First-principles data

Task: estimate the DFT (PBEsol) result for an O–H defect pair (O_S–H_i) in molybdenite (molybdenum disulfide) in P6_3/mmc (2H polytype, lattice parameters from experiment, C3v defect in the +1 charge state).
Answer: d(H–O) at the defect 0.987 Å

Q: What does PBEsol ΔSCF on r2SCAN+rVV10 geometries give for a surface Zn atom (bonded to 4 O; 2.6 Å below the surface's top heavy atom; one of 8 alike) of hydroxylated wurtzite ZnO(10-10), with 3.0 terminal OH, 3.0 bridging OH and 3.0 H2O per nm²?
A: The Zn 2p3/2 relative binding energy (substrate line set to zero) is 0.23 eV.

Q: What does HSE06 on r2SCAN+rVV10 geometries give for polar orthorhombic (Pca21) HfO2 with La on 6.25% of the cation sites, Al on 6.25% of the cation sites and compensating vacancies on 3.12% of the O sites (stress-free, one quasi-random Hf28La2Al2O62 cell, lowest unconstrained path found for polarization reversal in 32 formula units) (remark: the polar phase is strongly distorted)?
A: The calculated band gap E_g (at the transition state) is 5.12 eV.

Q: What does transition-state theory on RPBE with r2SCAN+rVV10's prefactor give for one adsorbed Ir atom at an A-type step (square microfacet) of Ir(111) with an alternating Ir–Ta step edge (remark: the same calculation in r2SCAN+rVV10 missed its lab check on barriers; the added element's arrangement is assumed)?
A: The jump rate per path over the step edge to the lower terrace at 25 °C is 21000 s⁻¹, the jump rate per path over the step edge to the lower terrace at 100 °C is 880000 s⁻¹, the jump rate per path over the step edge to the lower terrace at 250 °C is 6.1e+07 s⁻¹ and the jump rate per path over the step edge to the lower terrace at 400 °C is 6.5e+08 s⁻¹.